Crystal & Space group & Case & Theory & Remark & Result & measured \\
\hline
orthorhombic WSnO₄ & - & under biaxial strain of +1.5% in the (001) plane & DD-r²SCANH & - & computed energy gap 2.87 eV & unstrained WSnO4 (α (orthorhombic), Pnna): band gap 1.7 eV (indirect, approximate) \\
Ni-Pd-Ag compound Ni₅Pd₃Ag₂ & C2, monoclinic & - & r²SCAN+rVV10 & doubtful: it includes the strain energy of another functional's geometry & mixing energy relative to Pd₄Ag and Ni₄Ag in the Immm structure 39.13 meV/atom & - \\
beryllium zinc lead arsenide (BeZnPb₂As₄) & I4̄2m, tetragonal & - & DFT-HSE06 & - & computed energy gap 0.00 eV & - \\
calcium magnesium nitride (Ca₂MgN₂) & C2/m, monoclinic & - & MACE-MPA-0 (machine-learned potential) & without LO-TO splitting & highest Γ-point phonon frequency 523 cm-1 & - \\
hafnium tantalum platinum sulfide (HfTa₂Pt₂S₁₀) & C2/m, monoclinic & - & r²SCAN+D3(BJ) & - & ΔEf -1.04 eV atom⁻¹ & - \\
Sc-Pt-Pd-In compound ScPtPdIn & F4̄3m, cubic & - & DFT (LDA) & - & N(E) within ~0.2 eV of EF 0.462 states/eV per atom; average vF 6.654 10⁵ m/s & - \\
ordered Cd₀.₂₅Zn₀.₇₅O & R3̄m, rhombohedral & - & WC & - & ΔEf -1.51 eV atom⁻¹ & - \\
zirconium palladium antimonide (ZrPd₆Sb) & P4/mmm, tetragonal & - & DFT-PBEsol & - & ΔEf -0.61 eV atom⁻¹ & - \\
lead cadmium tin sulfide (Pb₃CdSn₂S₆) & C2/m, monoclinic & - & PBEsol+U & - & computed Eg (direct) 0.258 eV & - \\
Hf-Ni-Cu-In compound HfNiCuIn & F4̄3m, cubic & - & rSCAN & - & ΔEf -0.35 eV atom⁻¹ & - \\
LuCo2BGe & I4mm & - & DFT-r2SCAN & - & computed energy gap 0.00 eV & - \\
ordered In₀.₈Ga₀.₂Sb & Imm2, orthorhombic & under biaxial strain of +1.2% in the (001) plane & PET-OMAD-S (machine-learned potential) & without LO-TO splitting & highest Γ-point phonon frequency 194 cm-1 & - \\
rubidium potassium zinc oxide (RbKZnO₂) & I4mm, tetragonal & - & GW (G0W0@HSE06) & - & computed Eg (direct) 4.564 eV & - \\
Sc₃SeP₂ & Immm, orthorhombic & - & DFT-HSE06 & - & ΘD (elastic) 519.1 K & - \\
CaNi2P2 & Fmmm & on the lattice of SmNi2P2 & PBEsol+SOC & - & N(E) within ~0.4 eV of EF 0.516 states/eV per atom & - \\
Li2TiTeO6 & R3 & - & DFT-PBEsol & - & hole effective mass (harmonic mean over directions) 3.298 m₀; VRH shear modulus G 35.15 GPa; E_VRH 92.59 GPa; elastic stiffness c11 222.2 GPa; elastic stiffness c12 103.7 GPa; elastic stiffness c13 19.82 GPa & - \\